DFT results

Formula  Case  Functional  Remark  Result
an extra F atom in amorphous TiSi  in one cell, at the most stable site, with nearby atoms Ti 1.98, Ti 2.12, Ti 2.20, Ti 2.26 Å away  r²SCAN  a most stable site has a host atom moved to another place, and a lower one may have been missed; a learned potential made the glass  wavenumber of the lowest of three localised fluorine modes in a rigid host 238 1/cm; frozen-host F vibrational frequency ν_2 (second of three in ascending order) 309 1/cm; wavenumber of the highest of three localised fluorine modes in a rigid host 473 1/cm
interstitial F in the subsurface of Si-terminated TaSi₂(101̄2)  F areal density 1.0 nm⁻², energetically preferred site between 2.15 and 4.3 Å deep  rev-vdW-DF2  a host atom moved far off its site  wavenumber ν̃ of the lowest of three localised fluorine vibrations in a static lattice 219 1/cm; wavenumber ν̃ of the second highest of three localised fluorine vibrations in a static lattice 273 1/cm; wavenumber ν̃ of the highest of three localised fluorine vibrations in a static lattice 378 1/cm